Simulation summary

compound  case  functional  remark  initial-state ΔBE(O 1s) vs. the O mean in the defect-free film [eV]  initial-state O 1s core-level binding energy shift relative to the same atom in the defect-free structure [eV]
amorphous oxide with a metal composition of In:Ga:Zn = 4:2:3  O atom (bonded to 3 In and 1 Ga; 2.79 Å from the defect) at an O vacancy (charge +2; the missing O was bonded to 3 In and 1 Ga; nearest metals In at 2.0 Å, In at 2.4 Å, In at 2.7 Å, Ga at 2.9 Å and In at 3.2 Å)  r²SCAN  not checked against measurements; a learned potential made the glass; without the cell's charged background, about 0.2 eV higher per unit of positive charge; with the core hole its sign may differ  0.46  0.34
amorphous In-Ga oxide (In:Ga = 3:1)  O atom (bonded to 1 In and 2 Ga; 1.83 Å from the defect) at interstitial H (charge -1; as a hydroxyl; nearest metals In at 2.7 Å, In at 2.7 Å, In at 2.7 Å, Ga at 2.8 Å and In at 3.2 Å)  r²SCAN  not checked against measurements; a learned potential made the glass; metals trap two of the electrons, and in HSE06 such forms are almost never as stable as charge +1; includes a lasting rearrangement of the glass; without the cell's charged background, about 0.2 eV higher per unit of positive charge; with the core hole its sign may differ  0.54  0.41
a-Ga-Zn-O (cation ratio Ga:Zn = 2:1)  O atom (bonded to 2 Ga and 1 Zn; 3.62 Å from the defect) at interstitial H (charge +1; as a hydroxyl; nearest metals Zn at 2.3 Å, Ga at 2.4 Å, Zn at 2.6 Å, Zn at 2.8 Å and Ga at 3.1 Å)  r²SCAN  not checked against measurements; a learned potential made the glass; without the cell's charged background, about 0.2 eV higher per unit of positive charge; with the core hole its sign may differ  -0.01  0.09
a-Ga₂O₃  O atom (bonded to 3 Ga; to 2 Ga without the defect; 2.63 Å from the defect) at interstitial H (charge -1; as H on metal; nearest metals Ga at 1.6 Å, Ga at 2.4 Å, Ga at 2.6 Å, Ga at 2.9 Å and Ga at 2.9 Å)  r²SCAN  not checked against measurements; a learned potential made the glass; the structure isn't a minimum in HSE06; usually not the lowest form at this charge; without the cell's charged background, about 0.2 eV higher per unit of positive charge; with the core hole its sign may differ  -0.42  0.22
amorphous Ga-Zn oxide (Ga:Zn = 1:2)  O atom (bonded to 3 Ga; 3.90 Å from the defect) at an O vacancy holding two H (charge +2; as one H on metal and a hydroxyl; the missing O was bonded to 1 Ga and 3 Zn; nearest metals Ga at 1.9 Å, Zn at 1.9 Å, Zn at 2.1 Å, Zn at 2.8 Å and Zn at 3.3 Å)  r²SCAN  not checked against measurements; a learned potential made the glass; without the cell's charged background, about 0.2 eV higher per unit of positive charge; with the core hole its sign may differ  0.34  -0.09
a-InGaZnO₄  O atom (of a hydroxyl; neighbours In at 2.12 Å (which has 6 O), In at 2.13 Å (6 O); H at 0.963 Å; 0.96 Å from the defect) at interstitial H (charge +1; as a hydroxyl; nearest metals In at 2.6 Å, In at 2.7 Å, Ga at 3.0 Å, Ga at 3.0 Å and Zn at 3.4 Å)  r²SCAN  not checked against measurements; a learned potential made the glass; without the cell's charged background, about 0.2 eV higher per unit of positive charge; with the core hole its sign may differ  -0.08  0.71
amorphous oxide with a metal composition of In:Ga:Zn = 3:1:2  O atom (neighbours Zn at 1.96 Å (which has 4 O), Zn at 1.97 Å (4 O), In at 2.21 Å (6 O), Zn at 2.27 Å (5 O); 2.59 Å from the defect) at interstitial H (charge -1; as H on metal; nearest metals Ga at 1.6 Å, Zn at 2.1 Å, In at 3.1 Å, Zn at 3.2 Å and In at 3.3 Å)  r²SCAN  not checked against measurements; a learned potential made the glass; usually not the lowest form at this charge; includes a lasting rearrangement of the glass; without the cell's charged background, about 0.2 eV higher per unit of positive charge; with the core hole its sign may differ  -0.46  -0.81
amorphous In-Ga-Zn oxide (In:Ga:Zn = 2:1:2)  O atom (bonded to 1 In and 2 Zn; to 1 In, 1 Ga and 2 Zn without the defect; 3.40 Å from the defect) at interstitial H (charge +1; as a hydroxyl; nearest metals Ga at 2.4 Å, In at 2.4 Å, In at 2.7 Å, Zn at 2.8 Å and Zn at 3.0 Å)  r²SCAN  not checked against measurements; a learned potential made the glass; without the cell's charged background, about 0.2 eV higher per unit of positive charge; with the core hole its sign may differ  -0.46  -0.52
amorphous In2O3  O atom (bonded to 4 In; 2.84 Å from the defect) at interstitial H (charge -1; as H on metal; nearest metals In at 1.8 Å, In at 2.0 Å, In at 3.1 Å, In at 3.4 Å and In at 3.4 Å)  r²SCAN  not checked against measurements; a learned potential made the glass; usually not the lowest form at this charge; includes a lasting rearrangement of the glass; without the cell's charged background, about 0.2 eV higher per unit of positive charge; with the core hole its sign may differ  0.35  -0.08
amorphous oxide with a metal composition of In:Ga:Zn = 2:2:1  O atom (of a hydroxyl; neighbours In at 2.17 Å (which has 6 O), In at 2.26 Å (5 O), In at 2.46 Å (6 O); H at 0.988 Å; 0.99 Å from the defect) at interstitial H (charge -1; as a hydroxyl; nearest metals Zn at 2.5 Å, In at 2.6 Å, In at 2.6 Å, Zn at 2.9 Å and Ga at 3.0 Å)  r²SCAN  not checked against measurements; a learned potential made the glass; metals trap two of the electrons, and in HSE06 such forms are almost never as stable as charge +1; includes a lasting rearrangement of the glass; without the cell's charged background, about 0.2 eV higher per unit of positive charge; with the core hole its sign may differ  0.36  1.00
amorphous In-Ga-Zn oxide (In:Ga:Zn = 1:1:2)  O atom (bonded to 2 Ga and 1 Zn; 2.65 Å from the defect) at an O vacancy holding one H (charge -1; as H on metal; the missing O was bonded to 2 Ga and 1 Zn; nearest metals In at 1.8 Å, Zn at 2.1 Å, Ga at 2.7 Å, In at 3.0 Å and Ga at 3.1 Å)  r²SCAN  not checked against measurements; a learned potential made the glass; it may ionize in a larger cell; metals trap two of the electrons, and in HSE06 such forms are almost never as stable as charge +1; without the cell's charged background, about 0.2 eV higher per unit of positive charge; with the core hole its sign may differ  -0.10  0.14
amorphous oxide with a metal composition of In:Ga:Zn = 1:4:1  O atom (bonded to 1 In, 1 Ga and 1 Zn; 3.10 Å from the defect) at an O vacancy (charge 0; the missing O was bonded to 3 Ga; nearest metals Ga at 1.4 Å, Ga at 1.6 Å, Ga at 2.1 Å, Ga at 2.8 Å and Ga at 3.4 Å)  r²SCAN  not checked against measurements; a learned potential made the glass; with the core hole its sign may differ  -0.05  0.16
amorphous oxide with a metal composition of In:Ga:Zn = 2:3:1  O atom (bonded to 2 In and 2 Ga; 2.74 Å from the defect) at interstitial H (charge +1; as a hydroxyl; nearest metals Ga at 2.4 Å, In at 2.6 Å, In at 2.9 Å, Zn at 3.0 Å and Ga at 3.1 Å)  r²SCAN  not checked against measurements; a learned potential made the glass; includes a lasting rearrangement of the glass; without the cell's charged background, about 0.2 eV higher per unit of positive charge; with the core hole its sign may differ  0.30  -0.01
a-Ga-Zn-O (cation ratio Ga:Zn = 5:1)  O atom (bonded to 3 Ga; to 4 Ga without the defect; 2.36 Å from the defect) at an O vacancy holding one H (charge -1; as H on metal; the missing O was bonded to 3 Ga; nearest metals Ga at 1.3 Å, Ga at 2.0 Å, Ga at 2.4 Å, Ga at 3.0 Å and Ga at 3.5 Å)  r²SCAN  not checked against measurements; a learned potential made the glass; metals trap two of the electrons, and in HSE06 such forms are almost never as stable as charge +1; without the cell's charged background, about 0.2 eV higher per unit of positive charge; with the core hole its sign may differ  -0.16  -0.43
a-In-Zn-O (cation ratio In:Zn = 1:1)  O atom (bonded to 1 In and 4 Zn; to 1 In and 3 Zn without the defect; 2.86 Å from the defect) at an O vacancy holding one H (charge +1; as H on metal; the missing O was bonded to 1 In and 3 Zn; nearest metals Zn at 1.9 Å, In at 1.9 Å, Zn at 2.1 Å, Zn at 2.6 Å and Zn at 3.3 Å)  r²SCAN  not checked against measurements; a learned potential made the glass; without the cell's charged background, about 0.2 eV higher per unit of positive charge; with the core hole its sign may differ  -0.23  0.20
a-In-Ga-O (cation ratio In:Ga = 1:1)  O atom (bonded to 3 In; to 3 In and 1 Ga without the defect; 2.95 Å from the defect) at an O vacancy holding one H (charge -1; as H on metal; the missing O was bonded to 3 In; nearest metals In at 1.6 Å, In at 2.1 Å, Ga at 3.1 Å, In at 3.5 Å and In at 3.6 Å)  r²SCAN  not checked against measurements; a learned potential made the glass; it may ionize in a larger cell; metals trap two of the electrons, and in HSE06 such forms are almost never as stable as charge +1; without the cell's charged background, about 0.2 eV higher per unit of positive charge; with the core hole its sign may differ  -0.38  -0.43